DFT results

Q: What does r²SCAN give for a dilute P solute in HfGe2 [Cmcm]?
A: The heat of solution of P is -0.17 eV, the heat of solution of P at saturation is 1.33 eV, the change of volume by one atom of P is -1.3 Å³ and the excess of the heat at saturation over that from the element is 1.49 eV.